Simulation summary

| crystal | system | functional | remark | result |
|---|---|---|---|---|
| amorphous In-Ga-Zn-O (In:Ga:Zn = 1:1:2) | O atom (neighbours Ga at 1.80 Å (which has 4 O), Ga at 1.84 Å (4 O), Zn at 2.07 Å (4 O)), defect-free, quenched sample 2 | r2SCAN ΔSCF | not checked against measurements; a learned potential made the glass | core-level O 1s binding-energy shift (relative to its element's mean in the defect-free film) 0.47 eV |
| amorphous InGaZnO4 generated with a cooling rate of 270 K/ps | O atom (bonded to 3 Ga; to 1 In and 3 Ga without the defect; 2.44 Å from the defect) at an O vacancy (charge +2; the missing O was bonded to 1 In and 2 Ga; nearest metals Ga at 2.1 Å, In at 2.2 Å, Ga at 2.4 Å, Zn at 3.0 Å and Ga at 3.0 Å) | HSE06 on r2SCAN geometries | such values missed their lab check; a learned potential made the glass; includes a lasting rearrangement of the glass | quadrupole coupling C_Q of ¹⁷O 3.85 MHz |
| elementary step CC(O)CHCO* + * → CHC(C)O* + CO* on Rh(211) | - | r2SCAN+rVV10//rev-vdW-DF2 | not checked against measurements; the slab's lower magnetic state isn't used | reaction energy (each species adsorbed separately) -0.77 eV |
| gas-phase reaction MoO2Br2 + Si(NH2)4 → MoO2(NHSi(NH2)3)Br + HBr | second reactant: a molecular model of an amino group; surface modeled: silicon nitride | ωB97X-D3(BJ) | - | H-Br distance (new bond in the second product) 1.42 Å; H-Br Mayer bond order (new bond in the second product) 0.99 |